Calculated properties

| Crystal | Space group | System | Functional | Result |
|---|---|---|---|---|
| VTiO4 | P21/m | (010) slab, 7.3 Å slab | HISS | net spin moment 0.17 μ_B/atom |
| VHf2S3Se3 | Cm | sheet, thickness of 2 layers | r2SCAN+D3(BJ) | theoretical band gap 0.00 eV |
| GaIn3Te10 | Cm | - | PET-OMAD-S+D3(BJ) (machine-learned potential) | average volume per atom 30.1 Å^3/atom |
| Cu2CrS4 | P-42m | - | LDA+U | electron effective mass 2.08 m₀ |
| SrCa8Bi6 | R-3 | - | PBEsol | c13 28.28 GPa; c33 21.67 GPa; c44 22.84 GPa; VRH Poisson's ratio 0.318; polycrystalline longitudinal sound velocity 2.649 km s⁻¹; transverse elastic wave velocity in the polycrystal 1.369 km s⁻¹ |
| InSb5Te9 | P31m | - | r2SCAN+D3(BJ) | average volume per atom 32.9 Å^3/atom |
| Pt3Li4Si | R32 | germanium substituting for silicon, 1 of 4 replaced | r²SCAN | DOS within ~0.4 eV of EF 0.243 states/eV per atom |
| ScLuY2O6 | P-6m2 | - | HSE06 | theoretical minimum direct energy gap 4.946 eV |